Calculated properties

Formula, System, Method, Remark, A_iso(⁶⁷Zn) [MHz], Smallest-magnitude principal value of the ⁶⁷Zn hyperfine tensor [MHz], Intermediate-magnitude principal value of the ⁶⁷Zn hyperfine tensor [MHz], ⁶⁷Zn HFC tensor principal value of greatest magnitude [MHz]
a-InGaZnO (In:Ga:Zn = 4:2:3), "Zn atom (neighbours O at 1.87, 1.93, 2.01 and 2.03 Å; nearest metal Zn at 2.97 Å; 4.43 Å from the defect) at an O vacancy (charge +1; the missing O was bonded to 1 In, 1 Ga and 1 Zn; nearest metals Ga at 1.7 Å, In at 2.3 Å, Zn at 2.4 Å, In at 2.9 Å and Zn at 3.2 Å)", LAK on r²SCAN geometries, not checked against measurements; a learned potential made the glass; it may ionize in a larger cell; the isotropic part lacks core polarization; this form is never the stable one in HSE06, 10.8, 10.0, 10.1, 12.2
a-InGaZnO (In:Ga:Zn = 3:1:2), "Zn atom (neighbours O at 1.92, 1.92 and 2.00 Å; nearest metal Ga at 2.88 Å; 2.09 Å from the defect) at an O vacancy (charge +1; the missing O was bonded to 1 In and 2 Zn; nearest metals In at 2.0 Å, Zn at 2.1 Å, Zn at 2.2 Å, In at 3.3 Å and Ga at 3.5 Å)", r2SCAN, not checked against measurements; a learned potential made the glass; the isotropic part lacks core polarization; this form is never the stable one in HSE06, 64.0, 58.3, 59.6, 74.0
a-InGaZnO (In:Ga:Zn = 3:1:1), "Zn atom (neighbours O at 1.91, 1.94 and 2.04 Å; nearest metal In at 2.79 Å; 1.73 Å from the defect) at an O vacancy (charge +1; the missing O was bonded to 2 In and 2 Zn; nearest metals Zn at 1.7 Å, In at 2.1 Å, Zn at 2.3 Å, In at 2.4 Å and In at 3.8 Å)", HSE06 on r²SCAN geometries, not checked against measurements; a learned potential made the glass; it may ionize in a larger cell; the isotropic part lacks core polarization; this form is never the stable one in HSE06, 171, 160, 163, 189
amorphous Ga-Zn mixed oxide with a molar Ga-to-Zn ratio of 1:5, "Zn atom (neighbours O at 1.89, 1.93, 1.94 and 2.02 Å; nearest metal Ga at 2.95 Å; 3.18 Å from the defect) at an O vacancy (charge +1; the missing O was bonded to 2 Ga and 1 Zn; nearest metals Ga at 1.4 Å, Ga at 1.7 Å, Zn at 2.6 Å, Zn at 3.1 Å and Zn at 3.2 Å)", r2SCAN, not checked against measurements; a learned potential made the glass; the structure isn't a minimum in HSE06; the isotropic part lacks core polarization; this form is never the stable one in HSE06, -4.8, -4.6, -4.8, -5.0
amorphous In-Ga-Zn oxide (In:Ga:Zn = 2:1:2), "Zn atom (neighbours O at 1.95, 1.99, 2.00 and 2.05 Å; H at 1.69 Å; nearest metal Zn at 2.96 Å; 1.69 Å from the defect) at interstitial H (charge 0; as H on metal; nearest metals Zn at 1.7 Å, In at 2.0 Å, Zn at 3.1 Å, In at 3.2 Å and Ga at 3.3 Å)", r2SCAN, a learned potential made the glass; the structure isn't a minimum in HSE06; the isotropic part lacks core polarization; this form is never the stable one in HSE06, -53.9, -33.7, -53.3, -74.8
amorphous In-Zn mixed oxide with a molar In-to-Zn ratio of 1:2, "Zn atom (neighbours O at 1.89, 1.93 and 2.03 Å; H at 1.66 Å; nearest metal Zn at 2.90 Å; 1.66 Å from the defect) at interstitial H (charge 0; as H on metal; nearest metals Zn at 1.7 Å, Zn at 1.8 Å, Zn at 2.5 Å, Zn at 3.1 Å and In at 3.3 Å)", LAK on r²SCAN geometries, a learned potential made the glass; the structure isn't a minimum in HSE06; the isotropic part lacks core polarization; this form is never the stable one in HSE06, -7.3, 4.3, -9.0, -17.3
amorphous In-Zn oxide (In:Zn = 1:5), "Zn atom (neighbours O at 1.97, 1.99 and 2.01 Å; H at 1.67 Å; nearest metal Zn at 3.00 Å; 1.67 Å from the defect) at interstitial H (charge 0; as H on metal; nearest metals Zn at 1.7 Å, Zn at 1.7 Å, In at 2.8 Å, Zn at 3.0 Å and In at 3.0 Å)", LAK on r²SCAN geometries, a learned potential made the glass; the structure isn't a minimum in HSE06; the isotropic part lacks core polarization; this form is never the stable one in HSE06, -18.1, -11.2, -18.2, -24.8
amorphous InGaZnO4 generated with a cooling rate of 270 K/ps, "Zn atom (neighbours O at 1.97, 1.98, 2.07 and 2.10 Å; nearest metal Ga at 2.83 Å; 4.38 Å from the defect) at an O vacancy (charge +1; the missing O was bonded to 1 In, 1 Ga and 2 Zn; nearest metals Ga at 1.6 Å, Zn at 2.1 Å, In at 2.3 Å, Zn at 2.7 Å and Ga at 3.4 Å)", r2SCAN, not checked against measurements; a learned potential made the glass; the structure isn't a minimum in HSE06; the isotropic part lacks core polarization; this form is never the stable one in HSE06, 10.6, 10.2, 10.6, 10.8
amorphous Ga-Zn mixed oxide with a molar Ga-to-Zn ratio of 1:2, "Zn atom (neighbours O at 1.94, 1.94, 1.99 and 2.14 Å; nearest metal Ga at 2.80 Å; 3.04 Å from the defect) at an O vacancy holding one H (charge 0; as H on metal; the missing O was bonded to 1 Ga and 2 Zn; nearest metals Ga at 1.8 Å, Zn at 1.9 Å, Zn at 2.1 Å, Zn at 3.0 Å and Ga at 3.4 Å)", HSE06 on r²SCAN geometries, not checked against measurements; a learned potential made the glass; the isotropic part lacks core polarization; this form is never the stable one in HSE06, 8.6, 7.8, 8.0, 10.1
a-InGaZnO (In:Ga:Zn = 1:3:2), "Zn atom (neighbours O at 1.94, 1.97, 1.98 and 2.07 Å; nearest metal Ga at 2.94 Å; 4.92 Å from the defect) at an O vacancy (charge +1; the missing O was bonded to 1 In and 2 Ga; nearest metals Ga at 1.8 Å, Ga at 1.8 Å, In at 2.5 Å, Ga at 3.0 Å and Zn at 3.2 Å)", LAK on r²SCAN geometries, not checked against measurements; a learned potential made the glass; the isotropic part lacks core polarization; this form is never the stable one in HSE06, 12.0, 11.0, 11.4, 13.6
amorphous In-Ga-Zn oxide (In:Ga:Zn = 1:1:2), "Zn atom (neighbours O at 1.92, 1.94, 2.11, 2.14 and 2.26 Å; nearest metal Zn at 2.77 Å; 3.85 Å from the defect) at interstitial H (charge 0; as H on metal; nearest metals Zn at 1.7 Å, Zn at 1.7 Å, Ga at 2.7 Å, Zn at 3.1 Å and In at 3.2 Å)", LAK on r²SCAN geometries, a learned potential made the glass; the structure isn't a minimum in HSE06; the isotropic part lacks core polarization; this form is never the stable one in HSE06, -7.7, -5.4, -7.8, -9.8
a-InGaZnO (In:Ga:Zn = 5:1:6), "Zn atom (neighbours O at 1.95, 1.99, 2.04 and 2.44 Å; nearest metal Zn at 2.97 Å; 1.84 Å from the defect) at an O vacancy (charge +1; the missing O was bonded to 4 Zn; nearest metals Zn at 1.8 Å, Zn at 1.8 Å, Zn at 1.9 Å, Zn at 2.1 Å and Ga at 3.4 Å)", LAK on r²SCAN geometries, not checked against measurements; a learned potential made the glass; it may ionize in a larger cell; the isotropic part lacks core polarization; this form is never the stable one in HSE06, 137, 129, 130, 151
a-InGaZnO (In:Ga:Zn = 1:1:4), "Zn atom (neighbours O at 1.91, 1.95, 1.97 and 2.06 Å; H at 1.76 Å; nearest metal Ga at 3.08 Å; 1.76 Å from the defect) at interstitial H (charge 0; as H on metal; nearest metals Zn at 1.7 Å, Zn at 1.8 Å, Ga at 3.1 Å, Ga at 3.2 Å and Zn at 3.7 Å)", LAK on r²SCAN geometries, a learned potential made the glass; the structure isn't a minimum in HSE06; the isotropic part lacks core polarization; this form is never the stable one in HSE06, -61.4, -49.0, -52.0, -83.2
amorphous Ga-Zn mixed oxide with a molar Ga-to-Zn ratio of 5:1, "Zn atom (neighbours O at 1.93, 1.97, 2.01, 2.18 and 2.37 Å; nearest metal Ga at 2.95 Å; 4.99 Å from the defect) at an O vacancy holding one H (charge 0; as H on metal; the missing O was bonded to 2 Ga and 1 Zn; nearest metals Ga at 1.9 Å, Ga at 2.0 Å, Zn at 2.3 Å, Ga at 3.2 Å and Ga at 3.3 Å)", LAK on r²SCAN geometries, not checked against measurements; a learned potential made the glass; it may ionize in a larger cell; the isotropic part lacks core polarization; this form is never the stable one in HSE06, 22.8, 22.1, 22.2, 24.2
amorphous In-Ga-Zn oxide (In:Ga:Zn = 10:1:1), "Zn atom (neighbours O at 2.00, 2.02, 2.03, 2.10 and 2.17 Å; H at 1.83 Å; nearest metal Ga at 2.75 Å; 1.83 Å from the defect) at interstitial H (charge 0; as H on metal; nearest metals Zn at 1.8 Å, In at 2.4 Å, Ga at 2.7 Å, In at 3.0 Å and Ga at 3.1 Å)", r2SCAN, a learned potential made the glass; the isotropic part lacks core polarization; this form is never the stable one in HSE06, -30.4, -16.3, -35.4, -39.6
amorphous In-Ga-Zn oxide (In:Ga:Zn = 1:3:6), "Zn atom (neighbours O at 1.85, 1.90 and 1.99 Å; nearest metal Zn at 2.95 Å; 2.43 Å from the defect) at an O vacancy (charge +1; the missing O was bonded to 1 In, 1 Ga and 1 Zn; nearest metals In at 2.1 Å, Ga at 2.2 Å, Zn at 2.4 Å, Zn at 3.2 Å and Ga at 3.2 Å)", HSE06 on r²SCAN geometries, not checked against measurements; a learned potential made the glass; it may ionize in a larger cell; the isotropic part lacks core polarization; this form is never the stable one in HSE06, 12.9, 10.4, 11.8, 16.7